{"compound": "pyrite-type PdAs₂(110)/InSe(0001) (P6₃/mmc) interface", "method": "r2SCAN+rVV10", "shortest distance across [Å]": 3.05, "interface dipole [eV]": 0.209}